Simulation summary

| Crystal | Symmetry | System | Theory | Remark | Highest phonon wavenumber at q = 0 (without LO–TO splitting) [cm-1] |
|---|---|---|---|---|---|
| TiTe2 (titanium(IV) telluride) | - | ultrathin sheet | PET-MAD-S 1.6 (machine-learned potential) | without LO-TO splitting | 277 |
| cubic Ge5N8Si | F-43m | - | PET-MAD-S 1.6 (machine-learned potential) | without LO-TO splitting | 882 |
| orthorhombic InN4ScY2 | Pmmm | strained +2.25% in shear between [100] and [010] | GGA-PBE | without LO-TO splitting | 572 |
| trigonal MgSe2Zn | P3m1 | - | LDA | without LO-TO splitting | 333 |